DFT results

formula  case  method  remark  O 1s XPS binding energy shift (initial-state approximation) referenced to the mean of all O sites in the defect-free film [eV]  initial-state O 1s core-level binding energy shift relative to the same atom in the defect-free structure [eV]
InGaZnO₄ in a low-density amorphous state at 4.75 g/cm³  O atom (bonded to 1 In and 3 Zn; 3.62 Å from the defect) at an O vacancy holding one H (charge +1; as H on metal; the missing O was bonded to 2 In and 1 Ga; nearest metals Ga at 1.8 Å, In at 2.3 Å, In at 2.4 Å, Ga at 3.3 Å and Zn at 3.4 Å)  r2SCAN  not checked against measurements; a learned potential made the glass; without the cell's charged background, about 0.2 eV higher per unit of positive charge; with the core hole its sign may differ  -0.12  0.07